DFT results

- am-InGaZnO4, In atom (with a share of the trapped electrons; neighbours O at 2.14, 2.19, 2.25, 2.32 and 2.40 Å; nearest metal Zn at 2.73 Å; 2.82 Å from the defect) at interstitial H (charge -1; as a hydroxyl; nearest metals Zn at 2.4 Å, Zn at 2.6 Å, In at 2.8 Å, In at 2.8 Å and In at 2.9 Å): r2SCAN meta-GGA (remark: such values missed their lab check, which had only other elements; a learned potential made the glass; it may ionize in a larger cell; metals trap two of the electrons, and in HSE06 such forms are almost never as stable as charge +1) C_Q(¹¹⁵In) 257 MHz, quadrupolar asymmetry parameter ηQ 0.82
- Si dangling-bond trap with three C back-bonds near the nitridated SiO2/4H-SiC interface on the polar faces, 0.7 Å into the 4H-SiC from interface 1, the Si face, (0001), of 4H-SiC against nitrided SiO2, total charge 0, reaction: Si• + HF → Si-F + H: RPBE (remark: one path at one site in one model; the reactants have a lower arrangement; not checked against measurements) forward barrier height 0.84 eV
- a-InGaZnO (In:Ga:Zn = 5:1:3), O atom (bonded to 1 In and 3 Zn at 1.98 to 2.16 Å), quenched sample no. 1, free of defects: HSE06 on r2SCAN geometries (remark: such values missed their lab check; a learned potential made the glass; the sign means little, as η is near 1) electric quadrupole coupling constant C_Q of the O-17 nucleus 1.85 MHz
- Al3V [I4/mmm], stoichiometric, D0_22 structure: PBEsol + transition-state theory with r2SCAN vibrations (remark: the same calculation in r2SCAN missed its lab check on diffusion in compounds; a lower path may exist) Arrhenius activation energy of the c-axis mass-transport diffusion coefficient of Al (not the tracer coefficient) at 300 °C 2.93 eV, log₁₀ of the c-axis Al diffusivity for net mass transport (not the tracer diffusivity) in cm²/s at 100 °C -40.2, log₁₀ of the c-axis Al diffusivity for net mass transport (not the tracer diffusivity) in cm²/s at 300 °C -26.4, log₁₀ of the c-axis Al diffusivity for net mass transport (not the tracer diffusivity) in cm²/s at 400 °C -22.6
- clean (001) surface of C54-TiSi2, reaction C4H10O3P* → C4H10O2P* + O* at a full inhibitor layer of butylphosphonic acid (bound by BuPO3H2 → PC4H10O3* + H*; 3.8 per nm²), 1.57 nm² supercell: RPBE//r2SCAN+rVV10 (remark: r2SCAN+rVV10 missed its lab check on layers' densities and losses; a higher saddle may lie on the way; the slab has a lower form) Ea 1.33 eV
- a free-standing (-101) film of 8 cation layers cut from monoclinic (P21/c) HfO2, with 3 H2O taken up on each face per 35 Å² cell: PBEsol on r2SCAN+rVV10 geometries (remark: the same calculation in r2SCAN+rVV10 missed its lab check) surface energy γ (mean of both faces, relative to the crystal and free H2O at 0 K) -0.4 J/m², reaction energy per H2O taken up by the bare film (negative if exothermic) -1.335 eV
- Y-doped wurtzite AlN with Y on 16.7% of cation sites, (0001) film, -3% biaxial strain, Al40Y8N48 SQS cell, homogeneous polarization switching via the h-BN-like structure: HSE06 on r2SCAN+rVV10 geometries (remark: not checked against measurements) ferroelectric switching barrier 565.0 meV per formula unit
- Mo6 supported on trimethylsilylated α-cristobalite SiO2(101) with OSiMe3 and OH surface densities of 2.4 and 2.4 nm⁻², respectively, most stable configuration found, no reaction with the surface: DFT (PBEsol) (remark: the same calculation in r2SCAN+rVV10 missed its lab check; an atom lies within the surface; may include a change of the surface itself; includes the cost of raising sunken adatoms to the surface; rests on an intact structure that is metastable against reacting with the surface) −E_form per atom of the adsorbed cluster, relative to isolated adatoms (positive = stable) 3.89 eV, energy to remove one atom from the cluster as an isolated adatom 5.15 eV
- a-InGaZnO (In:Ga:Zn = 1:2:1), O atom (bonded to 1 In, 1 Ga and 2 Zn; 3.17 Å from the defect) at an O vacancy holding one H (charge +1; as H on metal; the missing O was bonded to 1 In, 2 Ga and 1 Zn; nearest metals Zn at 1.9 Å, In at 2.0 Å, Ga at 2.4 Å, Ga at 2.9 Å and Ga at 3.2 Å): r2SCAN meta-GGA (remark: not checked against measurements; a learned potential made the glass; includes a lasting rearrangement of the glass; without the cell's charged background, about 0.2 eV higher per unit of positive charge; with the core hole its sign may differ) initial-state O 1s core-level binding energy shift relative to the O average in the defect-free film -0.22 eV, initial-state ΔBE(O 1s) vs. the same atom without the defect 0.06 eV
- S-site F in free-standing 1T-ZrS2 single layer: r2SCAN+rVV10 (remark: a shallow level, mostly set by the cell's size; depends on the cell's size; such values missed their lab check) (+/0) level relative to the valence band maximum 1.36 eV, (+/0) level's depth below the conduction band minimum 0.18 eV, defect level ε(+1/0) with respect to the vacuum level -5.44 eV
- Sr5Ti4O13 (Ruddlesden-Popper), (001) film clamped to the lattice of SrMoO3, space group Cmc21, the ideal Ruddlesden-Popper cell's axes a ≤ b: DFT (PBEsol) (remark: the same calculation in PBEsol on the r2SCAN+rVV10 structure missed its lab check) electronic dielectric constant along a 5.53, high-frequency relative permittivity ε∞ in the b direction 5.53, clamped-ion dielectric constant in the c direction 5.58
- O-precovered Ru(0001) (0.25 ML, hcp sites, 2×2), C atom (bonded to H and 2 C, and to Ru of the surface; one of 6 alike) of intact adsorbed benzene, surface coverage 0.99 nm⁻²: PBEsol ΔSCF on r2SCAN+rVV10 geometries (remark: not checked against measurements) core-level C 1s binding-energy shift (relative to C bonded to H and 2 C in gaseous C6H6, after adding the adsorbate-free surface's work function) -0.86 eV
- neutral He atom interacting with a neutral V atom in vacuum, most stable electronic state found: scalar-relativistic r2SCAN HOMO energy at 0.05 Å -3.87 eV, HOMO energy at 0.07 Å -3.51 eV, HOMO energy at 0.1 Å -3.90 eV, HOMO energy at 0.125 Å -3.59 eV, HOMO energy at 0.15 Å -3.20 eV, HOMO energy at 0.2 Å -2.74 eV
- [Nb(O2)3(H2O)]⁻ in aqueous solution, roughly capped octahedral, singlet, ligand bound by 6 O; ligand, in any protonation state: peroxide: B3LYP-D4/C-PCM with 12 explicit outer waters mean Nb–O_ligand bond distance 1.986 Å, average niobium–water bond length 2.157 Å, count of donated hydrogen bonds to outer-sphere water 2, count of accepted hydrogen bonds from outer-sphere water 7
- second intermediate in the aqueous oxidation of the Ga-As bond of GaCl2(H2O)-AsH2 (a cluster model of GaAs) by Br2, 3 further explicit waters, etchant at 1 mol/L, multistep oxidation; at this point: with the bond whole and no new group other than water on the metal after the oxidant has split: ωB97M-V/SMD//B3LYP-D4 Wiberg bond index of the Ga–As bond to the leaving group 0.71, intrinsic atomic orbital partial charge on the central gallium atom 0.85 e, IAO partial charge of the leaving arsenic atom 0.90 e
- zinc-blende InP [F-43m], interstitial Cl, in the lowest form on its migration path: DFT (PBEsol) (remark: the same calculation in r2SCAN missed its lab check) lowest of the three principal elastic dipole components, charge +1, Fermi level pinned to the VBM (positive = lattice dilation) 5.6 eV, second-largest principal value of the elastic dipole tensor Pij at q = +1 with the Fermi level at the valence band edge (positive sign for expansion) 7.1 eV, largest elastic dipole eigenvalue at charge +1, Fermi energy at the valence-band maximum (positive if the lattice expands) 18.2 eV
- reaction WO2Br2⁺(g) → WO2Br⁺(g) + Br(g): ωB97M-V//ωB97X-D3(BJ) (remark: not checked against measurements) dissociation energy at 0 K 1.98 eV
- the reaction Si2H6* → SiH3SiH2* + H* on Si-terminated CoSi2(111) precovered with 6.3 CH2CHCH2 per nm², 1.12 nm² cell: RPBE//rev-vdW-DF2 (remark: the surface itself rearranges; the layer rearranges into a higher form than its reference, and a lower one may exist; the search may have missed a lower arrangement of the layer; the barrier may be too low, as DFT didn't follow the whole path; a lower path may have been missed) activation barrier for the back reaction starting from separately adsorbed products 1.06 eV
- wurtzite ZnO with Cd on 16.7% of the cation sites, stress-free, one quasi-random Zn40Cd8O48 cell, uniform polarization reversal through the layered hexagonal structure: DFT-LDA (remark: the same calculation in r2SCAN+rVV10 missed its lab check; real films switch at far lower fields) ideal coercive field from the steepest point of the switching energy profile, forward 18.5 MV/cm, backward intrinsic coercive field (maximum-slope estimate from the switching path) 18.7 MV/cm
- gas-phase dissociative ionization e⁻ + EtCOMe → CH3CH2C(O)CH2 + H⁺ + 2 e⁻, parent molecule: 2-butanone: r2SCAN-D4//ωB97X-D3(BJ) Eth (thermochemical, 0 K) 17.46 eV
- (0001)-oriented wurtzite Al0.67Sc0.33N between shorted (111)-oriented aluminum electrodes, 10 cation layers, ordered zigzag chains of the minority cation, mismatch taken up by straining the fcc Al, abrupt interfaces, no domain walls: TASK on r2SCAN+rVV10 geometries (remark: the same calculation in r2SCAN+rVV10 missed its lab check; an electrode reconstructed; includes any change in the interface's bonding) n-type SBH difference between polarization states (away from minus toward the electrode) -0.21 eV
- a-InGaZnO (In:Ga:Zn = 2:1:1), Ga atom (neighbours O at 1.84, 1.86, 1.86 and 1.87 Å; nearest metal In at 2.94 Å), quenched sample no. 7, free of defects: r2SCAN meta-GGA (remark: not checked against measurements; a learned potential made the glass) initial-state Ga 1s core-level binding energy shift relative to the Ga average in the defect-free film -0.13 eV
- vapor-phase ligand metathesis of GeCl4 with SiH2Cl2 giving GeHCl3 and SiHCl3: PBE0-D3(BJ)//ωB97X-D3(BJ) (remark: not checked against measurements) enthalpy of reaction at 298 K -35.0 kJ/mol
- HfO2 with the monoclinic P21/c structure, Ca acceptors on 3.12% of the cation sublattice, O-site vacancies (1.56%) providing charge compensation, coherent with the (001) plane of the polar phase at -2% biaxial strain, in its own most stable orientation, one SQS supercell (Hf31CaO63): DFT-LDA (remark: not checked against measurements) shortest pseudocubic lattice parameter 4.881 Å, second-longest pseudocubic lattice parameter 5.082 Å, longest pseudocubic lattice constant 5.312 Å